Calculated properties

Ir₄MgCa (F-43m)
functional: r²SCAN
imaginary part of the interband dielectric function at 3 eV: 11
imaginary part of the interband dielectric function at 5 eV: 6.1

Ga₈Pd₄La (I4/mmm)
functional: r²SCAN
imaginary part of the interband dielectric function at 3 eV: 13
imaginary part of the interband dielectric function at 5 eV: 9.5

Ti2Pd3Au6 (C2/m)
functional: r²SCAN
imaginary part of the interband dielectric function at 0.5 eV: 63
imaginary part of the interband dielectric function at 0.75 eV: 45
imaginary part of the interband dielectric function at 1 eV: 32
imaginary part of the interband dielectric function at 1.25 eV: 29
imaginary part of the interband dielectric function at 1.5 eV: 26
imaginary part of the interband dielectric function at 2 eV: 26

Rh₂SrSiP (I4mm)
functional: r²SCAN
imaginary part of the interband dielectric function at 0.5 eV: 42
imaginary part of the interband dielectric function at 0.75 eV: 27
imaginary part of the interband dielectric function at 1 eV: 20
imaginary part of the interband dielectric function at 1.25 eV: 16
imaginary part of the interband dielectric function at 1.5 eV: 14
imaginary part of the interband dielectric function at 2 eV: 15

Al₂Ir₂NiZr₃Mg (Amm2)
functional: r²SCAN
imaginary part of the interband dielectric function at 3 eV: 15
imaginary part of the interband dielectric function at 5 eV: 8.5

LaSc3Ni8 (P3m1)
functional: r²SCAN
imaginary part of the interband dielectric function at 3 eV: 14
imaginary part of the interband dielectric function at 5 eV: 7.6

Al₄In₃MgSr₂ (P-4m2)
functional: r²SCAN
imaginary part of the interband dielectric function at 0.5 eV: 35
imaginary part of the interband dielectric function at 0.75 eV: 24
imaginary part of the interband dielectric function at 1 eV: 15
imaginary part of the interband dielectric function at 1.25 eV: 22
imaginary part of the interband dielectric function at 1.5 eV: 23
imaginary part of the interband dielectric function at 2 eV: 33

Zn₃CuPd (Pnma)
functional: r²SCAN
imaginary part of the interband dielectric function at 0.5 eV: 82
imaginary part of the interband dielectric function at 0.75 eV: 28
imaginary part of the interband dielectric function at 1 eV: 24
imaginary part of the interband dielectric function at 1.25 eV: 14
imaginary part of the interband dielectric function at 1.5 eV: 8.3
imaginary part of the interband dielectric function at 2 eV: 4.8